At the rev-vdW-DF2 level, Sn in place of one Rh atom 4.0 Å below the Rh(110) surface shows a height h of Sn above the top atoms of the bare surface of -3.87 Å, a Sn displacement from the ideal lattice site of 0.08 Å, a shortest d(Sn–Rh) of 2.72 Å, a net Bader charge of Sn of 0.87 e and a largest atomic displacement in the host lattice of 0.10 Å.

According to rev-vdW-DF2, Sn substituting for one Co atom in the top layer of Co/Si-terminated CoSi2(110) (Sn moves off-site on relaxation) has a height h of Sn above the top atoms of the bare surface of 1.02 Å, a Sn displacement from the ideal lattice site of 1.02 Å, a shortest d(Sn–Si) of 2.81 Å, a net Bader charge of Sn of 0.25 e and a largest atomic displacement in the host lattice of 0.36 Å.

At the rev-vdW-DF2 level, a substitutional Sn impurity at a lattice site 2.5 Å beneath the (111) surface of Mo shows a height h of Sn above the top atoms of the bare surface of -2.46 Å, a Sn displacement from the ideal lattice site of 0.01 Å, a shortest d(Sn–Mo) of 2.69 Å, a net Bader charge of Sn of -0.06 e and a largest atomic displacement in the host lattice of 0.22 Å.